crystal	symmetry	case	functional	remark	substitution energy [eV]
RuO2	P42/mnm	Nb substituting for Ru, 1 in 8	MACE-MPA-0 (machine-learned potential)	-	-4.19
In4GaAs2Sb3	#8	substitutional zinc impurity at the indium site (Zn_In) (site 3 of 4), 1 of 12 replaced	DFT (r2SCAN)	-	0.43
TiSiC2	P3m1	In substituting for Ti (site 2 of 3), 1 in 9	PW91	doubtful: it includes the strain energy of another functional's geometry	3.62
WB4	Immm	Ta substituting for W, under +1.5% of biaxial strain in the (001) plane, 1 in 6	MACE-MPA-0 (machine-learned potential)	-	0.17
CoNiSi4	#166	substitutional ruthenium impurity at the cobalt site (Ru_Co), 1 of 4 replaced	DFT (PBE)	doubtful: it includes the strain energy of another functional's geometry	0.80
Cr3Ga	#223	substitutional vanadium impurity at the chromium site, 1 of 24 replaced	MACE-MPA-0 (machine-learned potential)	-	-0.35
Pt3SSe5	#156	substitutional indium impurity at the platinum site (In_Pt) (site 2 of 3), 1 of 12 replaced	MACE-MPA-0 (machine-learned potential)	doubtful: it includes the strain energy of another functional's geometry	0.05
RbLiS	#129	substitutional antimony impurity at the sulfur site (Sb_S), 1 of 8 replaced	DFT (PBEsol)	-	3.45
SiGe	#8	substitutional gallium impurity at the silicon site (Ga_Si) (site 2 of 6), 1 of 18 replaced	DFT (PBE)	doubtful: it includes the strain energy of another functional's geometry	0.31
alpha-SnO	P4/nmm	In substituting for Sn, 1 in 16	PBE+D3(BJ)	-	0.46
Li6O2ClBr	#123	substitutional manganese impurity at the lithium site (Mn_Li) (site 2 of 3), 1 of 18 replaced	DFT (PBEsol)	-	3.39
Pd5InP	#123	substitutional arsenic impurity at the phosphorus site (As_P), 1 of 4 replaced	DFT (PBEsol)	-	0.69
Cd2GaTaP4	#25	substitutional germanium impurity at the phosphorus site (Ge_P) (next to 2 Cd and 2 Ta), 1 of 16 replaced	DFT (PBE)	doubtful: it includes the strain energy of another functional's geometry	1.81
Hf3C2N	I4/mmm	Nb substituting for Hf (next to 2 C and 4 N), 1 in 15	revTPSS	doubtful: it includes the strain energy of another functional's geometry	1.56
HfB2	#164	substitutional yttrium impurity at the hafnium site (Y_Hf), 1 of 18 replaced	PET-MAD-S 1.6 (machine-learned potential)	-	1.56
Na2Ti2Sb2O	I4/mmm	Mg substituting for Na, 1 in 10	DFT (PBEsol)	-	0.35